Computed values

Within PBEsol on HSE06 geometries, the gold–fluorine complex (Au_{Si}–F_{i}) in diamond cubic Si (charge 0, spin 1, about Cs symmetry, nucleus: Au with 5 Si at 2.41 to 2.96 Å and 1 F at 2.50 Å, part of the defect, 2.41 Å from the atom with the most spin) (remark: transition-metal guests' couplings missed their lab check; the ground state is unsure; the orbital term is left out, and may be large) is found to have an isotropic hyperfine parameter a for ¹⁹⁷Au of -26.5 MHz and a gold-197 anisotropic hf parameter b (A∥ = a + 2b) of -6.31 MHz.